Simulation summary

* SrEuW4O12 in Pmm2: HSE06 computed Eg 0.00 eV
* triclinic ordered SrZr0.75Ti0.25O3 in P-1: HSE06 computed Eg 4.24 eV
* rhombohedral CsZn2(BO3)Cl2 in R32: HSE06 computed Eg 5.63 eV
* monoclinic SrNiReO6 in C2: HSE06 computed Eg 2.62 eV
* GaSiAsTe in P3m1: HSE06 computed Eg 0.83 eV
* tetragonal YIrSn3 in I4mm: r²SCAN computed Eg 0.00 eV
* triclinic C22H28Cl6O2Sn2 in P-1: HSE06 computed Eg 3.62 eV
* orthorhombic V2O5 in Pnma: GW (G0W0 from r2SCAN) computed Eg 3.70 eV [measured: V2O5 (orthorhombic, Pmmn): band gap = 2.24 eV (semiconducting state, below transition temperature)]